We ran PBE0-D3(BJ)//ωB97X-D3(BJ) on the gas-phase dissociative electron attachment e⁻ + ScCp2 → ScCp + Cp⁻ (remark: not checked against measurements) and found that its thermochemical threshold energy at 0 K is 2.68 eV. We ran B2GP-PLYP-D3(BJ)//ωB97X-D3(BJ) on the gas-phase dissociative ionization e⁻ + BCl2(dmp) → BCl(dmp) + Cl⁺ + 2 e⁻ (dmp: 3-dimethylaminopropyl) (remark: not checked against measurements) and found that its thermochemical threshold energy at 0 K is 17.91 eV. We ran ωB97M-V//ωB97X-D3(BJ) on the dissociative attachment of a free electron to C6HF5 (gas phase, products C6F5⁻ and H) (parent molecule: pentafluorobenzene) (remark: not checked against measurements) and found that its thermochemical threshold energy at 0 K is 1.88 eV. When the gas-phase dissociative ionization e⁻ + InF3(py) → InF3 + pyridine⁺ + 2 e⁻ (py: pyridine) is calculated with ωB97M-V//ωB97X-D3(BJ) (remark: not checked against measurements), the thermochemical threshold energy at 0 K is 10.71 eV. When H-atom loss on electron ionization of gaseous RuH2(CO)2 (products: RuH(CO)2⁺ + H + 2 e⁻) is calculated with r2SCAN-D4//ωB97X-D3(BJ) (remark: not checked against measurements), the thermochemical threshold energy at 0 K is 10.40 eV. When the gas-phase ion-pair formation e⁻ + MoF5Cl → MoF4Cl⁺ + F⁻ + e⁻ is calculated with r2SCAN-D4//ωB97X-D3(BJ) (remark: not checked against measurements), the thermochemical threshold energy at 0 K is 9.97 eV. When electron-impact ion-pair formation from gas-phase HfF(NH3) producing HfF⁻ and NH3⁺ is calculated with PBE0-D3(BJ)//ωB97X-D3(BJ) (remark: not checked against measurements), the thermochemical threshold energy at 0 K is 10.75 eV. We ran r2SCAN-D4//ωB97X-D3(BJ) on the gas-phase electron-impact dissociative ionization ScO(OH) + e⁻ → O⁺ + Sc(OH) + 2e⁻ (remark: not checked against measurements) and found that its thermochemical threshold energy at 0 K is 20.64 eV.